First-principles data

r2SCAN meta-GGA run on Ti₂PdPt₅ (Pbam, #55) finished: electron occupation of the 3d subshell per titanium atom = 2.7, occupied Ti 3d band centre relative to EF = -3.46 eV, electron occupation of the 4d subshell per palladium atom = 9.2, occupied Pd 4d band centre relative to EF = -3.80 eV, electron occupation of the 5d subshell per platinum atom = 9.0, occupied Pt 5d band centre relative to EF = -4.17 eV
r2SCAN meta-GGA run on TaCuAu (P6̄m2, #187) finished: electron occupation of the 5d subshell per tantalum atom = 4.2, occupied Ta 5d band centre relative to EF = -2.81 eV, electron occupation of the 3d subshell per copper atom = 9.7, occupied Cu 3d band centre relative to EF = -3.46 eV, electron occupation of the 5d subshell per gold atom = 9.5, occupied Au 5d band centre relative to EF = -6.03 eV
r2SCAN meta-GGA run on HfNiZn₂ (Cmcm, #63) finished: electron occupation of the 5d subshell per hafnium atom = 3.5, occupied Hf 5d band centre relative to EF = -2.40 eV, electron occupation of the 3d subshell per nickel atom = 8.9, occupied Ni 3d band centre relative to EF = -2.11 eV, electron occupation of the 3d subshell per zinc atom = 9.9, occupied Zn 3d band centre relative to EF = -7.41 eV
r²SCAN+rVV10 run on PbEu3I8 (P3m1) finished: electron occupation of the 5p subshell per iodine atom = 5.3, centroid of the occupied I 5p PDOS (E_VBM = 0) = -3.77 eV
r2SCAN meta-GGA run on CuGa₃P₂Se₂ (P4̄m2, #115) finished: electron occupation of the 3d subshell per copper atom = 9.8, centroid of the occupied Cu 3d PDOS (E_VBM = 0) = -1.84 eV, electron occupation of the 4s subshell per gallium atom = 1.0, centroid of the occupied Ga 4s PDOS (E_VBM = 0) = -7.93 eV, electron occupation of the 4p subshell per gallium atom = 1.8, electron occupation of the 3p subshell per phosphorus atom = 3.7
r2SCAN meta-GGA run on YWFe11 (Imm2) finished: electron occupation of the 4d subshell per yttrium atom = 2.4, occupied Y 4d band centre relative to EF = -2.31 eV, electron occupation of the 5d subshell per tungsten atom = 5.1, occupied W 5d band centre relative to EF = -2.95 eV, electron occupation of the 3d subshell per iron atom = 6.7, occupied Fe 3d band centre relative to EF = -2.49 eV
r2SCAN meta-GGA run on Ti₈MnSn₂ (Immm, #71) finished: electron occupation of the 3d subshell per titanium atom = 3.0, occupied Ti 3d band centre relative to EF = -1.54 eV, electron occupation of the 3d subshell per manganese atom = 6.0, occupied Mn 3d band centre relative to EF = -2.05 eV, electron occupation of the 5s subshell per tin atom = 1.4, occupied Sn 5s band centre relative to EF = -8.40 eV
r2SCAN meta-GGA run on Li6CeU2N6 (P-3) finished: electron occupation of the 5f subshell per uranium atom = 2.7, occupied U 5f band centre relative to EF = -1.96 eV, electron occupation of the 2p subshell per nitrogen atom = 4.1, occupied N 2p band centre relative to EF = -3.77 eV
r²SCAN+rVV10 run on Tl₃YbCl₆ (P2₁/c, #14) finished: electron occupation of the 6s subshell per thallium atom = 1.9, centroid of the occupied Tl 6s PDOS (E_VBM = 0) = -2.83 eV, electron occupation of the 6p subshell per thallium atom = 0.7, electron occupation of the 5d subshell per ytterbium atom = 1.9, electron occupation of the 4f subshell per ytterbium atom = 13.1, centroid of the occupied Yb 4f PDOS (E_VBM = 0) = -1.74 eV
r2SCAN meta-GGA run on Co₂AlGe₂ (P3̄m1, #164) finished: electron occupation of the 3d subshell per cobalt atom = 8.1, occupied Co 3d band centre relative to EF = -1.78 eV, electron occupation of the 3p subshell per aluminum atom = 2.1, occupied Al 3p band centre relative to EF = -4.70 eV, electron occupation of the 4s subshell per germanium atom = 1.3, occupied Ge 4s band centre relative to EF = -9.46 eV
r2SCAN meta-GGA run on Li₆BiSb (R3̄m, #166) finished: electron occupation of the 5p subshell per antimony atom = 4.8, centroid of the occupied Sb 5p PDOS (E_VBM = 0) = -2.11 eV
r2SCAN meta-GGA run on Heusler Ru₂HfSn (Fm3̄m, #225) finished: electron occupation of the 4d subshell per ruthenium atom = 7.5, occupied Ru 4d band centre relative to EF = -3.00 eV, electron occupation of the 5d subshell per hafnium atom = 2.9, occupied Hf 5d band centre relative to EF = -3.52 eV, electron occupation of the 5s subshell per tin atom = 1.2, occupied Sn 5s band centre relative to EF = -9.31 eV
r²SCAN+rVV10 run on Ba₃PdAs₄ (Immm, #71) finished: electron occupation of the 4p subshell per arsenic atom = 4.2, occupied As 4p band centre relative to EF = -2.57 eV
r2SCAN meta-GGA run on BiGaAl₂O₆ (C2/c, #15) finished: electron occupation of the 4p subshell per gallium atom = 0.7, centroid of the occupied Ga 4p PDOS (E_VBM = 0) = -3.76 eV, electron occupation of the 3p subshell per aluminum atom = 0.7, centroid of the occupied Al 3p PDOS (E_VBM = 0) = -3.81 eV, electron occupation of the 2p subshell per oxygen atom = 5.1, centroid of the occupied O 2p PDOS (E_VBM = 0) = -2.72 eV
r2SCAN meta-GGA run on Tl₃Sr₂PaO₆ (C2/m, #12) finished: electron occupation of the 6s subshell per thallium atom = 1.7, centroid of the occupied Tl 6s PDOS (E_VBM = 0) = -3.71 eV, electron occupation of the 6p subshell per thallium atom = 0.8, centroid of the occupied Tl 6p PDOS (E_VBM = 0) = -2.65 eV, electron occupation of the 6d subshell per protactinium atom = 1.7, centroid of the occupied Pa 6d PDOS (E_VBM = 0) = -2.88 eV
r2SCAN meta-GGA run on Rh5In6 (Immm) finished: electron occupation of the 4d subshell per rhodium atom = 8.5, occupied Rh 4d band centre relative to EF = -2.46 eV, electron occupation of the 5s subshell per indium atom = 1.0, occupied In 5s band centre relative to EF = -6.70 eV, electron occupation of the 5p subshell per indium atom = 2.0, occupied In 5p band centre relative to EF = -3.93 eV
r²SCAN+rVV10 run on NH4CdBr3 (Pnma) finished: electron occupation of the 4p subshell per bromine atom = 5.7, centroid of the occupied Br 4p PDOS (E_VBM = 0) = -1.23 eV
r²SCAN+rVV10 run on YAuTe₂ (Cm, #8) finished: electron occupation of the 4d subshell per yttrium atom = 2.0, electron occupation of the 5d subshell per gold atom = 9.7, centroid of the occupied Au 5d PDOS (E_VBM = 0) = -4.84 eV, electron occupation of the 5s subshell per tellurium atom = 1.8, centroid of the occupied Te 5s PDOS (E_VBM = 0) = -11.64 eV, electron occupation of the 5p subshell per tellurium atom = 4.5
r2SCAN meta-GGA run on Ba₄YBi₃O₁₂ (Im3̄m, #229) finished: electron occupation of the 6p subshell per bismuth atom = 1.2, occupied Bi 6p band centre relative to EF = -5.28 eV, electron occupation of the 2p subshell per oxygen atom = 5.1, occupied O 2p band centre relative to EF = -3.22 eV
r2SCAN meta-GGA run on CaNi₃AlB (P6/mmm, #191) finished: electron occupation of the 3d subshell per nickel atom = 8.9, occupied Ni 3d band centre relative to EF = -2.39 eV, electron occupation of the 3p subshell per aluminum atom = 2.6, occupied Al 3p band centre relative to EF = -3.26 eV, electron occupation of the 2p subshell per boron atom = 2.8, occupied B 2p band centre relative to EF = -4.37 eV
r2SCAN meta-GGA run on Li3PtIn3O8 (R-3m) finished: electron occupation of the 2p subshell per oxygen atom = 5.0, centroid of the occupied O 2p PDOS (E_VBM = 0) = -2.72 eV
r²SCAN+rVV10 run on SbSAt (Pnma, #62) finished: electron occupation of the 5s subshell per antimony atom = 1.9, centroid of the occupied Sb 5s PDOS (E_VBM = 0) = -8.14 eV, electron occupation of the 5p subshell per antimony atom = 2.4, electron occupation of the 3p subshell per sulfur atom = 4.5, centroid of the occupied S 3p PDOS (E_VBM = 0) = -2.77 eV, electron occupation of the 6p subshell per astatine atom = 5.2
r²SCAN+rVV10 run on CaMgTe₂ (Pmmn, #59) finished: electron occupation of the 5s subshell per tellurium atom = 1.9, centroid of the occupied Te 5s PDOS (E_VBM = 0) = -10.39 eV, electron occupation of the 5p subshell per tellurium atom = 5.4, centroid of the occupied Te 5p PDOS (E_VBM = 0) = -1.94 eV
r2SCAN meta-GGA run on ScCr₂B₆ (P6/mmm, #191) finished: electron occupation of the 3d subshell per scandium atom = 2.0, occupied Sc 3d band centre relative to EF = -3.85 eV, electron occupation of the 3d subshell per chromium atom = 5.0, occupied Cr 3d band centre relative to EF = -2.58 eV, electron occupation of the 2p subshell per boron atom = 2.6, occupied B 2p band centre relative to EF = -5.21 eV